First-principles data

orthorhombic As2 K1 Na1 Pt1 [Cmcm, No. 63]
functional: MACE-MPA-0 (machine-learned potential)
Debye temperature from elastic constants: 141.4 K

orthorhombic Br3 Fe1 Tl1 [Pnma, No. 62]
functional: optPBE-vdW
maximum spin magnetic moment on a single atom: 3.448 μB